| crystal | symmetry | system | theory | vacuum work function [eV] |
|---|---|---|---|---|
| L12 Pt3Sn | Pm-3m, No. 221 | (110)-oriented surface, terminated by half a plane of PtSn over 2 Pt | r²SCAN | 4.92 |
| LaGa2 | P6/mmm, No. 191 | (0001)-oriented surface, terminated by 2 Ga over La | r²SCAN | 4.34 |
| Ca8Al3 | P-1, No. 2 | (1-10)-oriented surface, terminated by Ca over Ca and 2 Al | r²SCAN | 2.91 |
| SrMg2PtAu | I4mm, No. 107 | (001)-oriented surface, terminated by Au over 2 Mg | r²SCAN | 4.08 |